Computed values

Task: estimate the r²SCAN result for Hf3Pd2CuZn3 in P-62m.
Answer: width of hyperbolic range 0.00 eV and mean interband ε2 from 800 to 2500 nm 34